HSE06 hybrid DFT run on Hf2Li4Se5S (Pm) finished: calculated electronic band gap = 1.66 eV
rMS-RPBEl run on PdIrLa (Imma), +4.5% biaxial strain in the (001) plane, other dimensions held finished: calculated electronic band gap = 0.00 eV
TASK run on FeCuCaGe2 (I-4m2) (remark: not the ground state) finished: calculated electronic band gap = 0.00 eV
HSE06 hybrid DFT run on MoRh3Al2 (P4/mmm), +0.75% uniaxial strain along [001] finished: calculated electronic band gap = 0.00 eV
PBEsol+DMFT run on Ru4VSc3 (R-3m) finished: calculated electronic band gap = 0.00 eV
HSE06@PBE run on Zn2SnSiO6 (R3) finished: calculated electronic band gap = 4.03 eV
GGA-PBEsol run on Cd2GeSiAs4 (I-42m), on the lattice of Cd2SnSiAs4 finished: calculated electronic band gap = 0.00 eV
PBEsol+DMFT run on CuRhSnSe4 (Imma) finished: calculated electronic band gap = 0.34 eV
r2SCAN+rVV10 run on C14H8Se2 (P2_1/c), +2% biaxial strain in the (100) plane, other dimensions held finished: calculated electronic band gap = 2.57 eV
GW (G0W0 from r2SCAN) run on HgMnF2 (C2/m), +2% biaxial strain in the (001) plane finished: calculated electronic band gap = 1.66 eV
r2SCAN meta-GGA run on Hf3GeO (Cmcm), +2.4% uniaxial strain along [100], other dimensions held finished: calculated electronic band gap = 0.00 eV
GGA-PBEsol run on SrO2 (I4/mmm), +2% uniaxial strain along [100], other dimensions held finished: calculated electronic band gap = 2.69 eV
HSE06+D3 run on AuCl3 (P2_1/c), -0.5% biaxial strain in the (001) plane finished: calculated electronic band gap = 2.58 eV
DFT-LDA run on Pd2CoMn3 (P4/mmm) finished: calculated electronic band gap = 0.00 eV
HSE12 run on AlCu3CdMg (P6_3mc) finished: calculated electronic band gap = 0.00 eV
r2SCAN meta-GGA run on TiFe4Si3 (P4/mmm), +2% biaxial strain in the (001) plane, other dimensions held (remark: doubtful: the gap is so narrow that the bands may be crossed or inverted) finished: calculated electronic band gap = 0.05 eV